First-principles data

DFT-r2SCAN run on LiHf4Al4C7 (P-3m1) finished: total magnetic moment per atom = 0.00 Bohr magnetons per atom
r2SCAN+U run on MnV5O12 (P2/c, no. 13) finished: total magnetic moment per atom = 0.44 Bohr magnetons per atom
DFT-HSE06 run on Sn2B3N3F4 (P1, no. 1) finished: total magnetic moment per atom = 0.00 Bohr magnetons per atom
DFT-r2SCAN run on KInTe (Pnma) finished: total magnetic moment per atom = 0.00 Bohr magnetons per atom
DFT-PBEsol run on ScAlSi (Cmcm, no. 63) finished: total magnetic moment per atom = 0.00 Bohr magnetons per atom
r2SCAN+rVV10 run on InGeS3 (P-31m) finished: total magnetic moment per atom = 0.00 Bohr magnetons per atom
r2SCAN+D4 run on BiAsO3 (P-1) finished: total magnetic moment per atom = 0.00 Bohr magnetons per atom
r2SCAN+rVV10 run on Si3O6S (Cmm2) finished: total magnetic moment per atom = 0.00 Bohr magnetons per atom
HSE06+D3 run on AgZn2AlS4 (Pmn21) finished: total magnetic moment per atom = 0.00 Bohr magnetons per atom
DFT-r2SCAN run on PtSn2O6 (P4_2/mnm, no. 136) finished: total magnetic moment per atom = 0.00 Bohr magnetons per atom
r2SCAN+U run on NbVO5 (Cc) finished: total magnetic moment per atom = 0.00 Bohr magnetons per atom
r2SCAN+U+rVV10 run on MnTi3Cl8 (P-3m1, no. 164) finished: total magnetic moment per atom = 0.17 Bohr magnetons per atom
DFT-r2SCAN run on Sr2Pb (Fm-3m, no. 225) finished: total magnetic moment per atom = 0.00 Bohr magnetons per atom
r2SCAN+rVV10 run on Tl2Hg2ZnS4 (Ibam) finished: total magnetic moment per atom = 0.00 Bohr magnetons per atom
SCAN run on calcium indium sulfide (Cccm, no. 66) finished: total magnetic moment per atom = 0.00 Bohr magnetons per atom
DFT-r2SCAN run on Pa2Se (P4/nmm, no. 129) (remark: the magnetic order is undecided) finished: total magnetic moment per atom = 0.00 Bohr magnetons per atom